First-principles data

Task: estimate the r²SCAN-D4//ωB97X-D3(BJ) result for the gas-phase reaction Al(CH3)3 + HOSiH2OSiH2OH → Al(OSiH2OSiH2OH)(CH3)2 + CH4 (path: direct proton transfer from the second OH; second reactant: a molecular model of a pair of neighbouring silanols; surface modeled: silica) (remark: not checked against measurements).
Answer: activation enthalpy at 298 K (from separated reactants, singlet path) -49.0 kJ/mol

Q: What does PBE0-D3(BJ)//ωB97X-D3(BJ) give for the gas-phase oxidative addition Ru(Me-amd)2(CO) + Si2H6 → Ru(Me-amd)2(SiH3)2(CO) (Me-amd: N,N'-dimethylacetamidinate) (remark: the same calculation in ωB97M-V missed its lab check on activation energies)?
A: The activation enthalpy at 298 K (from separated reactants, singlet path) is -20.1 kJ/mol.

Task: estimate the ωB97M-V//ωB97X-D3(BJ) result for the gas-phase protolysis NiCp(NO) + CH3OH → Ni(CH3O)(NO) + CpH (remark: this method missed its lab check on activation energies; the saddle lies below the separated products; spin-contaminated).
Answer: activation enthalpy at 298 K (from separated reactants, singlet path) 106.3 kJ/mol

Task: estimate the r²SCAN-D4//ωB97X-D3(BJ) result for the gas-phase reaction WOCl4 + HBr → WOBrCl3 + HCl (remark: the same calculation in ωB97M-V missed its lab check on activation energies).
Answer: activation enthalpy at 298 K (from separated reactants, singlet path) 28.3 kJ/mol

Task: estimate the PBE0-D3(BJ)//ωB97X-D3(BJ) result for the gas-phase protolysis Ir(Me-amd)(CO)2 + HCOOH → Ir(HCOO)(CO)2 + HMe-amd (HMe-amd: N,N'-dimethylacetamidine, Me-amd: N,N'-dimethylacetamidinate) (remark: the same calculation in ωB97M-V missed its lab check on activation energies; the saddle lies below the separated products).
Answer: activation enthalpy at 298 K (from separated reactants, singlet path) 17.3 kJ/mol

Q: What does PBE0-D3(BJ)//ωB97X-D3(BJ) give for the gas-phase reaction Hf(MeCp)2(CH3)2 + Si(OH)(NH2)3 → Hf(OSi(NH2)3)(MeCp)2(CH3) + CH4 (second reactant: a molecular model of a silanol on nitride; surface modeled: silicon nitride) (remark: not checked against measurements)?
A: The activation enthalpy at 298 K (from separated reactants, singlet path) is 4.3 kJ/mol.

Task: estimate the ωB97M-V//ωB97X-D3(BJ) result for the gas-phase abstraction Si(OCH3)4 + O → Si(OCH2)(OCH3)3 + OH (remark: this method missed its lab check on activation energies).
Answer: activation enthalpy at 298 K (from separated reactants, triplet path) 3.4 kJ/mol

Task: estimate the PW6B95-D3(BJ)//ωB97X-D3(BJ) result for the gas-phase ligand exchange Mo((CH3)3CN)2Cl2 + Si2H6 → MoH((CH3)3CN)2Cl + SiH3SiH2Cl (remark: not checked against measurements).
Answer: activation enthalpy at 298 K (from separated reactants, singlet path) 72.2 kJ/mol

Task: estimate the r²SCAN-D4//ωB97X-D3(BJ) result for gas-phase silyl group transfer between NbI5 and SiHCl3 producing Nb(SiCl3)I4 and HI (remark: not checked against measurements).
Answer: activation enthalpy at 298 K (from separated reactants, singlet path) 103.6 kJ/mol

Q: What does PW6B95-D3(BJ)//ωB97X-D3(BJ) give for the gas-phase protolysis Ni(CH2CHCH2)Cp + H2O2 → Ni(OOH)Cp + CH3CHCH2 (remark: the same calculation in ωB97M-V missed its lab check on activation energies; part of the path wasn't followed, so the barrier may be higher)?
A: The activation enthalpy at 298 K (from separated reactants, singlet path) is 62.3 kJ/mol.

Task: estimate the ωB97M-V//ωB97X-D3(BJ) result for the gas-phase reaction SiI2(OCH3)2 + HI → SiI3OCH3 + CH3OH (remark: this method missed its lab check on activation energies).
Answer: activation enthalpy at 298 K (from separated reactants, singlet path) 87.0 kJ/mol

Q: What does ωB97M-V//ωB97X-D3(BJ) give for the gas-phase reaction MoOCl4 + CH3SH → MoO(CH3S)Cl3 + HCl (remark: this method missed its lab check on activation energies)?
A: The activation enthalpy at 298 K (from separated reactants, singlet path) is 13.4 kJ/mol.

Task: estimate the ωB97M-V//ωB97X-D3(BJ) result for the gas-phase reaction Zn(C2H5)(NH2) + NH3 → Zn(NH2)2 + C2H6 (remark: this method missed its lab check on activation energies).
Answer: activation enthalpy at 298 K (from separated reactants, singlet path) 107.0 kJ/mol

Task: estimate the ωB97M-V//ωB97X-D3(BJ) result for the gas-phase addition W((CH3)3CN)2(N(CH3)2)2 + HCl → W((CH3)3CNH)((CH3)3CN)(N(CH3)2)2Cl (remark: not checked against measurements).
Answer: activation enthalpy at 298 K (from separated reactants, singlet path) -31.8 kJ/mol

Q: What does ωB97M-V//ωB97X-D3(BJ) give for the gas-phase protolysis MoBr4 + (CH3)3CNH2 → Mo((CH3)3CNH)Br3 + HBr (remark: this method missed its lab check on activation energies)?
A: The activation enthalpy at 298 K (from separated reactants, triplet path) is 37.3 kJ/mol.

Task: estimate the PBE0-D3(BJ)//ωB97X-D3(BJ) result for the vapor-phase protonolysis Rh(C5H4Et)(CO)2 + N2H4 → Rh(NH2NH)(CO)2 + C5H5Et (EtCpH: 1-ethylcyclopentadiene) (remark: the same calculation in ωB97M-V missed its lab check on activation energies).
Answer: activation enthalpy at 298 K (from separated reactants, singlet path) 105.3 kJ/mol